DFT results

Within r2SCAN meta-GGA, Ga5B3P8 (space group R3m) is found to have a lowest optical phonon at the zone centre (negative if imaginary) of 51.59 cm⁻¹, a mean lattice thermal conductivity at 300 K of 28.63 W/(m K), a lattice thermal conductivity across the c axis at 300 K of 29.58 W/(m K), a lattice thermal conductivity along the c axis at 300 K of 26.73 W/(m K) and a mean lattice thermal conductivity at 300 K with a single isotope of each element of 30.08 W/(m K).
Mg3Au2Cu (space group Cmmm) (on the lattice of Mg3Ir2Cu) was studied in DFT (PBEsol), where its lowest optical phonon at the zone centre (negative if imaginary) equals 55.58 cm⁻¹.
Ca3AlN (space group Pm-3m) was studied in SevenNet-l3i5 (machine-learned potential), where its lowest optical phonon at the zone centre (negative if imaginary) equals 132.4 cm⁻¹.
Within r2SCAN meta-GGA, MgSn4Se5 (space group R-3m) (+1% biaxial strain in the (0001) plane) is found to have a lowest optical phonon at the zone centre (negative if imaginary) of -29.75 cm⁻¹.